According to r²SCAN, tetragonal Ga₂Sr₃O₆ in I4/mmm, #139 has a net magnetic moment μ of 0.0 μB/atom.
According to r2SCAN+U, Fe17O18 in P-1 has a net magnetic moment μ of 0.0 μB/atom.
According to GGA-PBEsol, orthorhombic TiGeSi in Fdd2, #43 has a net magnetic moment μ of 0.0 μB/atom.
According to r²SCAN, monoclinic Ga₃ZnCa₂ in Cm, #8 has a net magnetic moment μ of 0.0 μB/atom.
According to r2SCAN+U, orthorhombic CaVO3 in Pnma has a net magnetic moment μ of 0.0 μB/atom.
According to r²SCAN, hexagonal Sn₃GaTi₅ in P6₃/mcm, #193 has a net magnetic moment μ of 0.0 μB/atom.
At the r2SCAN+U level, scheelite SrWO4 in I41/a shows a net magnetic moment μ of 0.0 μB/atom.
According to r²SCAN, orthorhombic MgCu₂SiSeS₃ in Pmn2₁, #31 has a net magnetic moment μ of 0.0 μB/atom.
At the r²SCAN level, trigonal ZnNi₂Si₂ in P3̄m1, #164 shows a net magnetic moment μ of 0.0 μB/atom.
According to r²SCAN, hexagonal Bi₃Pt₂ in P6₃/mmc, #194 has a net magnetic moment μ of 0.0 μB/atom.
According to r2SCAN+rVV10, Sr2IrO5 in Pnma has a net magnetic moment μ of 0.0 μB/atom.
At the HSE06+D3 level, orthorhombic POClF₂ in Pnma, #62 shows a net magnetic moment μ of 0.0 μB/atom.
At the r²SCAN level, tetragonal Bi₂CoTi₄ in I4/mcm, #140 (remark: the magnetic order is undecided) shows a net magnetic moment μ of 0.0 μB/atom.
According to r2SCAN+rVV10, monoclinic Sc₃AsTe₃ in P2₁/m, #11 has a net magnetic moment μ of 0.0 μB/atom.
At the vdW-DF-cx level, monoclinic SbTeSe₃ in P2₁/m, #11 shows a net magnetic moment μ of 0.0 μB/atom.
At the r2SCAN+U level, monoclinic MoHgO₄ in C2/c, #15 shows a net magnetic moment μ of 0.0 μB/atom.
At the r²SCAN level, monoclinic ZrCu₄Se₄ in P2/m, #10 shows a net magnetic moment μ of 0.0 μB/atom.
At the r2SCAN+rVV10 level, monoclinic In₂GeBi₂ in C2/m, #12 shows a net magnetic moment μ of 0.0 μB/atom.
At the r²SCAN level, beta-CoCsO₂ shows a net magnetic moment μ of 0.0 μB/atom.
According to r²SCAN, Dy4NiZn in F-43m (remark: 4f moments left out) has a net magnetic moment μ of 0.0 μB/atom.
According to HSE, α-Ga₂O₃ in R3̄c, #167 has a net magnetic moment μ of 0.0 μB/atom.
At the r²SCAN level, Ba2MgSeO6 in Fm-3m shows a net magnetic moment μ of 0.0 μB/atom.
According to r²SCAN, triclinic Ca₂Se₃O₈ in P1̄, #2 has a net magnetic moment μ of 0.0 μB/atom.
According to r²SCAN, Fe5B6 in Cmmm has a net magnetic moment μ of 0.8 μB/atom.